DFT results

Q: What does OFR2 give for cubic Mo6NiRh (space group Pm-3)?
A: The near-Fermi-level density of states (DOS, window half-width ≈ 0.4 eV) is 1.152 states/eV per atom and the enthalpy of mixing ΔH_mix from the Pm-3n end members Mo3Rh and Mo3Ni is 7.180 meV per atom.

Task: estimate the r2SCAN meta-GGA result for the neutral Al vacancy (V_Al) in tetragonal ScAlGe (space group P4/nmm) (24-atom supercell).
Answer: near-Fermi-level density of states (DOS, window half-width ≈ 0.4 eV) 0.488 states/eV per atom